Computed values

DFT (PBE) run on barium ferroniobate (P4/mmm, No. 123), NSP calculation finished: a-axis lattice constant = 4.042 Å, c = 7.977 Å, mass per unit volume = 6.616 g cm⁻³, mean nearest-neighbour distance = 2.144 Å